Computed values

When In solute atom at the [001] symmetric tilt Σ5 (310) grain boundary in face-centred cubic Rh (areal solute density 1/0.91 nm⁻²) is calculated with DFT-r2SCAN (remark: not checked against measurements), the solute energy at the most stable free-surface site on either side of the fracture, relative to substitutional solution in bulk Rh (negative = segregates) is -1.71 eV.